Computed values

When Cs2Cu2TeSe [Pm, No. 6] is calculated with MS-B86bl (remark: doubtful: it includes the strain energy of another functional's geometry), the energy of mixing from CsCuSe and CsCuTe in the Cmcm structure is 3.552 meV/atom.